Simulation summary

We ran rev-vdW-DF2 on a neutral gallium-on-indium antisite in Nb₄InGaB₂ (space group No. 187) (32-atom cell) and found that its electronic DOS in a window of about ±0.4 eV centered on the Fermi energy is 0.336 states/eV per atom. When tin substituting for arsenic in ThCr2Si2-type SrRh₂As₂ (1 in 10) is calculated with HSE, the electronic DOS in a window of about ±0.4 eV centered on the Fermi energy is 0.400 states/eV per atom.